Simulation summary

Sn₂Ag₃Ni₃ (space group No. 25), neutral nickel-site vacancy (V_Ni) (site 1 of 2), 32-site supercell
functional: DFT-LDA
density of states N(E) averaged over approximately EF ± 0.4 eV: 0.603 states/eV per atom

Zr₈C₄O (space group No. 115), neutral zirconium interstitial (Zrᵢ), 26-site supercell
functional: r2SCAN+rVV10
density of states N(E) averaged over approximately EF ± 0.4 eV: 0.525 states/eV per atom